Computed values

Compound  Symmetry  Case  Functional  Remark  Result
loss of one H atom from adsorbed Ru(C₂H₅) to the Ru(0001) surface, leaving Ru(C₂H₄)* and H*  -  -  RPBE//rev-vdW-DF2  this method puts whole depositions too far uphill  Δ_rE for separately adsorbed species 0.18 eV
cubic BN  F4̄3m  B vacancy defect, charge -1, spin 1, about Cs symmetry, nucleus: B with 4 N at 1.51 to 1.58 Å, 1.51 Å from the atom with the most spin, mean of 2 alike  HSE06  -  ¹¹B quadrupolar coupling constant C_Q -0.44 MHz; η 0.73; Voronoi spin population of the atom -0.007 electrons; l = 0 projected spin population in the atom's PAW sphere -0.004 electrons; integrated p spin density inside the atomic PAW sphere -0.012 electrons
[YF₂(OH)(H₂O)₄] (solvent: water)  -  capped octahedral, singlet  B3LYP-D4/C-PCM with no outer waters  -  harmonic wavenumber of the highest-frequency mode 3841 1/cm
a-InGaZnO₄ (6.9 OH/nm²)  -  surface O atom (bonded to Ga and In; accepting an H bond from N; 1.2 Å below the adsorbate-free surface's top heavy atom) beside reacted Sn(NMe2)4 (turned into C8H25N4Sn (with H from the slab, on Ga and O)), adsorbate coverage of 0.86 per nm²  PBEsol ΔSCF on r2SCAN+rVV10 geometries  its lab check passed, but had no case like this; one small patch, and a learned potential made the glass; the surface is metastable, as it has a lower form; other products may be lower  BE(O 1s) relative to E_vac of the surface prior to adsorption (single-line experimental calibration) 534.73 eV; ΔBE(O 1s) vs. the substrate peak 0.09 eV
amorphous SiO₂ with a surface OH density of 4.1 nm⁻²  -  band of the symmetric C-H stretch of CH3 bonded to O (2 modes per cell) at the reacting site after the step O-H* + SiPh(OMe)3 → O-SiPh(OMe)2* + MeOH, 1.5 nm² per periodic cell  rev-vdW-DF2  such values missed their lab check in r2SCAN+rVV10; one small patch, and a learned potential made the glass; the product may have lower forms  intensity-weighted band centre (harmonic) 2922 1/cm
isolated neutral H–I diatomic system  -  pair energy minus the sum of the isolated-atom energies, lowest state found  scalar-relativistic MP2  not checked against measurements  pair interaction energy at an interatomic distance of 0.6 Å 74.69 eV; pair interaction energy at an interatomic distance of 0.7 Å 45.11 eV; pair interaction energy at an interatomic distance of 0.8 Å 26.69 eV; pair interaction energy at an interatomic distance of 0.9 Å 14.92 eV; pair interaction energy at an interatomic distance of 1 Å 7.405 eV; pair interaction energy at an interatomic distance of 1.1 Å 2.672 eV
gaseous TeOCl⁻  -  singlet, anion of: chlorooxotellurium  B2GP-PLYP-D3(BJ)//ωB97X-D3(BJ)  a ground state's spin is unsure  singlet–triplet electronic energy gap (E_T − E_S) 0.05 eV
atomic I adsorbed on Al/Ni-terminated NiAl(110) precovered with 10.7 O per nm²  -  0.94 nm² cell  optB88-vdW//rev-vdW-DF2  the same calculation in rev-vdW-DF2 missed its lab check on clean surfaces; the surface itself rearranges  surface binding energy of the adsorbate, E_b (negative if bound) -2.31 eV; ΔE_ads relative to the clean surface (positive = weaker adsorption) 0.36 eV
reaction ScCp2Cl* → ScCp2* + Cl* on Al/Sc-terminated Al3Sc(111)  -  -  r2SCAN+rVV10//rev-vdW-DF2  the same calculation in rev-vdW-DF2 missed its lab check  energy barrier for the surface reaction from the adsorbed initial state 0.25 eV; E_a,app (from the gas-phase reactant) -1.16 eV
Si  -  defect pair of a C interstitial defect and Au at a substitutional site, charge -2, spin 1/2, about Cs symmetry, nucleus: Si with 1 C at 1.82 Å, 3 Si at 2.34 to 2.49 Å and 1 Au at 2.52 Å, 1.82 Å from the atom with the most spin  PBEsol on HSE06 geometries  another electronic state than HSE06's  Voronoi spin population of the atom 0.011 electrons
Re_W–H_ad complex in free-standing monolayer 2H-WSe₂  -  -  HSE06  the same atoms are lower as another defect; such values missed their lab check  acceptor ionization energy (1-/0) 2.21 eV; E_CBM - E(1-/0) -0.14 eV; ε(0/-1) vs. vacuum -3.26 eV
gaseous N2H4  -  name: hydrazine  PBE0-D3(BJ)//ωB97X-D3(BJ)  -  vertical ionization energy 9.96 eV; adiabatic ionisation energy 7.72 eV
the gas-phase dissociation SiOF2 → SiF2 + O  -  -  ωB97M-V//ωB97X-D3(BJ)  not checked against measurements  ΔE_diss(0 K) 5.09 eV
first transition state in the aqueous cleavage of the Si-F bond of Si(OSiH3)3-F (a cluster model of fluorinated SiO2) by water (helped by H3PO4)  -  3 further explicit waters, etchant at 1 mol/L, associative path; at this point: Si-O forms  ωB97M-V/SMD//B3LYP-D4  -  Wiberg bond index of the Si–F bond to the leaving group 0.55; charge of the central Si in Knizia's intrinsic atomic orbital scheme 1.94 e; leaving-fluorine IAO charge -0.60 e; WBI(Si–O, forming) 0.23
low-k organosilicate glass (SiCOH) with a 1:1 CH3:Si ratio (Si₂₂C₂₂O₃₃H₆₆ supercell)  -  reaction Si-O + H2 → Si-H + H-O of one molecule with one Si-O bond, one site picked for a low-lying TS, d(Si–O) = 1.64 Å, ∠Si–O–Si = 137°, attacked Si bound to 2 O + 2 C, leaving O to 2 Si  PBE0-D3(BJ) on r2SCAN+rVV10 geometries  the glass is a bond-switching model  calculated gamma-point energy gap of the simulation cell before exposure to the molecule 7.65 eV; calculated band gap E_g of the simulation cell (Γ point, pre-reactive complex) 7.75 eV; calculated electronic gap of the cell at k = 0 in the transition state (TS) 6.58 eV; calculated Γ–Γ gap of the periodic cell in the product configuration 7.91 eV
fluorinated α-Al2O3(0001), with 15.3 bridging F per nm², after replacing 2.2 O per nm² by 2 F each  -  reaction O(surface) + 2 HF(g) → 2 F(surface) + H2O(g), 1.37 nm² cell  rev-vdW-DF2//r2SCAN+rVV10  not checked against measurements; a rebuilt layer, which a real surface needn't reach  avg. reaction energy, zero to current coverage -0.55 eV; ΔE_r averaged over the coverage interval starting at 1.5 nm⁻² and ending at this coverage -1.40 eV